1. Ga₃NiSr(100) slab in I4mm, No. 107, thickness t = 10.7 Å: HSE06 (remark: doubtful: it includes the strain energy of another functional's geometry) surface energy γ 0.96 J/m^2
2. CuLaBaS₃(010) slab in P2₁/m, No. 11, thickness t = 8.1 Å: BEEF-vdW (remark: doubtful: it includes the strain energy of another functional's geometry) surface energy γ 0.70 J/m^2
3. Hg₂SnCs₂Te₄(010) slab in C2/m, No. 12, thickness t = 9.4 Å: r²SCAN surface energy γ 0.18 J/m^2
4. TiTaMoRh in F-43m, (110) surface, 8.8 Å film: PET-OMAD-S (machine-learned potential) surface energy γ 2.51 J/m^2
5. PtCaAs(112̄0) slab in P6̄m2, No. 187, thickness t = 6.3 Å: LDA (remark: doubtful: it includes the strain energy of another functional's geometry) surface energy γ 1.30 J/m^2
6. InGa4PAs4 in Imm2, (010) surface, 4.0 Å film: r²SCAN surface energy γ 0.56 J/m^2
7. Cr3Fe3GeAs2 in P-62m, (10-10) surface, 5.1 Å film: PBEsol (remark: doubtful) surface energy γ 2.15 J/m^2
8. Zn3Sb2 in P-1, (100) surface, 12.7 Å film: PBEsol surface energy γ 0.36 J/m^2
9. orthorhombic perovskite IrCaO₃(001) slab, thickness t = 7.9 Å: PBEsol surface energy γ 1.57 J/m^2
10. CdSr₂As₂(100) slab in Cmc2₁, No. 36, thickness t = 6.6 Å: LDA (remark: doubtful: it includes the strain energy of another functional's geometry) surface energy γ 1.10 J/m^2
11. MnSc₂MgO₆(112̄0) slab in R3̄, No. 148, thickness t = 10.5 Å: r²SCAN+rVV10 (remark: doubtful: it includes the strain energy of another functional's geometry) surface energy γ 1.64 J/m^2
12. CoW(112̄0) slab in R3̄m, No. 166, thickness t = 5.4 Å: CHGNet 0.3.0 (machine-learned potential) surface energy γ 2.18 J/m^2
13. NbV2C in Cmcm, (010) surface, 8.8 Å film: HSE06 (remark: doubtful: it includes the strain energy of another functional's geometry) surface energy γ 3.23 J/m^2
14. CsCl-type AuSc(110) slab, thickness t = 14.2 Å: r²SCAN surface energy γ 1.24 J/m^2
15. Al₂GaAs₃(110) slab in Cmc2₁, No. 36, thickness t = 12.0 Å: PBEsol+D3(BJ) (remark: doubtful: it includes the strain energy of another functional's geometry) surface energy γ 0.96 J/m^2
16. SrGeV2O8 in C2/m, (110) surface, 9.2 Å film: SCAN (remark: doubtful: it includes the strain energy of another functional's geometry) surface energy γ 0.92 J/m^2
17. Ni₅Fe(110) slab in P4/mmm, No. 123, thickness t = 10.4 Å: PBEsol surface energy γ 2.66 J/m^2
18. AuPd₂Ba(112̄0) slab in R3̄m, No. 166, thickness t = 4.6 Å: PBEsol surface energy γ 1.06 J/m^2
19. Z-phase CrTaN(100) slab in P4/nmm, No. 129, thickness t = 6.0 Å: TM (remark: doubtful: it includes the strain energy of another functional's geometry) surface energy γ 3.74 J/m^2
20. Al₃Cu₂CoZrSc₂(010) slab in Amm2, No. 38, thickness t = 17.0 Å: HISS (remark: doubtful: it includes the strain energy of another functional's geometry) surface energy γ 1.55 J/m^2
21. Cs2AgAuTe2 in P-6m2, (11-20) surface, 7.1 Å film: LDA (remark: doubtful: it includes the strain energy of another functional's geometry) surface energy γ 0.36 J/m^2
22. Al₄AuPtBa₂(010) slab in Amm2, No. 38, thickness t = 10.7 Å: r²SCAN surface energy γ 1.09 J/m^2
23. AgPt₅(100) slab in Cmmm, No. 65, thickness t = 7.9 Å: r²SCAN surface energy γ 1.84 J/m^2
24. Hf₃Ge₂(101) slab in P4/mbm, No. 127, thickness t = 6.5 Å: r²SCAN surface energy γ 2.28 J/m^2